First-principles data

We ran LAK on r²SCAN geometries on an In atom (bonded to 6 O; 2.78 Å from the defect) at interstitial H (charge -1; as a hydroxyl; nearest metals In at 2.5 Å, Ga at 2.6 Å, In at 2.8 Å, In at 2.8 Å and Zn at 2.9 Å) in amorphous InGaZnO4 of low density (5.53 g/cm³) (remark: such values missed their lab check, which had only other elements; a learned potential made the glass; it may ionize in a larger cell; metals trap two of the electrons, and in HSE06 such forms are almost never as stable as charge +1) and found that its ¹¹⁵In quadrupolar coupling constant C_Q is 270 MHz.
When the reaction SiH2Cl2* → SiHCl2* + H* on Si-terminated ZrSi2(021) (axes c < a < b) is calculated with rev-vdW-DF2 (remark: this method missed its lab check), the forward activation barrier from the adsorbed reactant is 0.10 eV and the transition-state energy referenced to the vapor-phase reactant is -0.37 eV.